Relaxed structures from a DFT study of the recoil ejection of Cl from the surface of Si(110), with one H on each top Si atom, then modified (added HCl: 1.6 per nm²)

They can include metastable forms, forms that only their symmetry keeps from distorting, and reference structures, such as a clean host or a free molecule. Many lattices were held, and may come from another functional. Learned potentials proposed many of the starting structures, and made any amorphous part.

A slab (2 Cl, 26 H and 60 Si atoms), relaxed in r2SCAN with the first 24 atoms held:
88
Lattice="11.531 0 0 0 10.8715 0 0 0 26.1" pbc="T T F"
H 0 0.874 2
H 3.844 0.874 2
H 7.687 0.874 2
H 1.922 3.203 2
H 5.766 3.203 2
H 9.609 3.203 2
H 0 6.309 2
H 3.844 6.309 2
H 7.687 6.309 2
H 1.922 8.639 2
H 5.766 8.639 2
H 9.609 8.639 2
Si 0 0 3.214
Si 3.844 0 3.214
Si 7.687 0 3.214
Si 1.922 4.077 3.214
Si 5.766 4.077 3.214
Si 9.609 4.077 3.214
Si 0 5.436 3.214
Si 3.844 5.436 3.214
Si 7.687 5.436 3.214
Si 1.922 9.513 3.214
Si 5.766 9.513 3.214
Si 9.609 9.513 3.214
Si 0 1.357 5.128
Si 3.84 1.357 5.128
Si 7.691 1.357 5.128
Si 1.919 2.719 5.128
Si 5.766 2.711 5.122
Si 9.612 2.719 5.128
Si 0 6.796 5.136
Si 3.844 6.799 5.123
Si 7.687 6.799 5.123
Si 1.92 8.155 5.136
Si 5.766 8.154 5.125
Si 9.611 8.155 5.136
Si 1.923 4.091 7.04
Si 5.766 4.071 7.035
Si 9.608 4.091 7.04
Si 3.85 5.436 7.035
Si 7.681 5.435 7.035
Si 5.766 9.507 7.046
Si 0 10.87 7.049
Si 3.841 10.862 7.043
Si 7.691 10.862 7.043
Si 0 5.45 7.07
Si 1.918 9.507 7.066
Si 9.613 9.507 7.066
Si 0 1.409 8.926
Si 3.834 1.359 8.95
Si 5.766 2.698 8.942
Si 7.697 1.359 8.95
Si 1.931 2.738 8.954
Si 9.6 2.738 8.955
Si 0 6.8 9.017
Si 3.848 6.781 8.96
Si 7.683 6.78 8.959
Si 1.929 8.149 8.994
Si 9.602 8.149 8.994
Si 5.766 8.15 8.967
H 0.001 0.576 10.161
Si 3.869 0.021 10.871
Si 7.664 0.021 10.871
Si 5.766 4.045 10.851
Si 1.937 4.075 10.885
Si 9.595 4.075 10.886
Si 0 5.402 10.92
Si 3.867 5.408 10.869
Si 7.664 5.409 10.869
Si 5.766 9.547 10.857
Si 2.163 9.323 11.02
Si 9.37 9.323 11.019
H 0.914 9.932 11.516
H 10.62 9.932 11.513
H 2.589 8.311 12.029
H 8.946 8.311 12.029
H 3.887 0.886 12.088
H 7.645 0.885 12.088
H 1.932 3.176 12.076
H 5.766 3.177 12.066
H 9.599 3.176 12.077
H 3.932 6.274 12.077
H 7.599 6.275 12.077
H 5.766 8.694 12.083
Si 0.001 6.52 13.004
H 0.006 7.995 12.968
Cl 1.651 5.95 14.091
Cl 9.877 5.96 14.088
